First-principles data

third intermediate in the aqueous cleavage of the Si-O bond of SiH-O at a corner of the cage Si4O6, whose other corners bear H (a cluster model of hydrogen silsesquioxane) by water (helped by H3PO4), 3 further explicit waters, etchant at 1 mol/L, associative path; at this point: adduct by ωB97M-V/SMD//B3LYP-D4 → Wiberg index of the scissile Si–O bond to the leaving group 0.62, partial charge on the central Si from IAO population analysis 1.60 e, IAO charge on the leaving O -0.99 e
the intermediate in the aqueous cleavage of the Si-O bond of Si(OSi(OH)3)(OH)2-OSi(OH)3 (a cluster model of SiO2) by acid hydrolysis with H3O⁺, 3 further explicit waters, etchant at 1 mol/L, associative path; at this point: adduct by ωB97M-V/SMD//B3LYP-D4 → Wiberg index of the scissile Si–O bond to the leaving group 0.61, partial charge on the central Si from IAO population analysis 1.91 e, IAO charge on the leaving O -1.03 e
second transition state in the aqueous cleavage of the Si-O bond of Si(OSiH3)2(CH3)-OSiH3 (a cluster model of a low-k organosilicate) by water (helped by NH4⁺), 3 further explicit waters, etchant at 1 mol/L, associative path; at this point: Si-O breaks and H transfer by ωB97M-V/SMD//B3LYP-D4 → Wiberg index of the scissile Si–O bond to the leaving group 0.41, partial charge on the central Si from IAO population analysis 1.76 e, IAO charge on the leaving O -0.94 e
third intermediate in the aqueous cleavage of the Si-O bond of SiF3-OSi(OH)3 (a cluster model of SiO2) by HF with H3O⁺, 3 further explicit waters, etchant at 1 mol/L, its parts already together, associative path; at this point: adduct by ωB97M-V/SMD//B3LYP-D4 → Wiberg index of the scissile Si–O bond to the leaving group 0.37, partial charge on the central Si from IAO population analysis 2.01 e, IAO charge on the leaving O -0.84 e
the second intermediate in the aqueous cleavage of the Si-O bond of Si(CH3)(OH)2-OSiH3 (a cluster model of a low-k organosilicate) by water (helped by H2SO4), 3 further explicit waters, etchant at 1 mol/L, its parts already together, associative path; at this point: adduct by ωB97M-V/SMD//B3LYP-D4 → Wiberg index of the scissile Si–O bond to the leaving group 0.36, partial charge on the central Si from IAO population analysis 1.78 e, IAO charge on the leaving O -0.85 e
first transition state in the aqueous cleavage of the Si-O bond of SiF3-OSiH3 (a cluster model of SiO2) by HF2⁻ with NH4⁺, 3 further explicit waters, etchant at 1 mol/L, its parts already together, associative path; at this point: Si-F forms and H transfer by ωB97M-V/SMD//B3LYP-D4 → Wiberg index of the scissile Si–O bond to the leaving group 0.78, partial charge on the central Si from IAO population analysis 2.08 e, IAO charge on the leaving O -1.01 e, WBI of the forming Si–F bond 0.16
second intermediate in the aqueous cleavage of the Si-O bond of SiH2(OH)-OSiH3 (a cluster model of hydrogen silsesquioxane) by HF with H3O⁺, 3 further explicit waters, etchant at 1 mol/L, its parts already together, associative path; at this point: adduct by ωB97M-V/SMD//B3LYP-D4 → Wiberg index of the scissile Si–O bond to the leaving group 0.46, partial charge on the central Si from IAO population analysis 1.41 e, IAO charge on the leaving O -0.97 e, Si-F Wiberg bond order (new bond) 0.47
intermediate in the aqueous cleavage of the Si-O bond of Si(CH3)(OH)2-OSiH3 (a cluster model of a low-k organosilicate) by H2SO4, 3 further explicit waters, etchant at 1 mol/L, its parts already together, associative path; at this point: adduct by ωB97M-V/SMD//B3LYP-D4 → Wiberg index of the scissile Si–O bond to the leaving group 0.71, partial charge on the central Si from IAO population analysis 1.77 e, IAO charge on the leaving O -1.01 e